SevenNet-0 (machine-learned potential) run on rhombohedral MgCdSn2O6 [R3] finished: lowest optical phonon at the zone centre (negative if imaginary) = 112.1 cm⁻¹
r2SCAN run on MgCdI4, 2D form finished: lowest optical phonon at the zone centre (negative if imaginary) = 50.37 cm⁻¹